Task: estimate the DD-r²SCAN result for Y on Ge's site in rutile GeO2 (P42/mnm) (in its lowest form at each charge) (remark: the supercell may bias an open shell's anisotropy; not checked against measurements).
Answer: dE_f/dε for biaxial strain in the (001) plane, tension positive, q = 0 -291 meV/% and slope of defect formation energy vs. axial tensile strain, uniaxial stress in the [100] direction, q = 0 -76 meV/%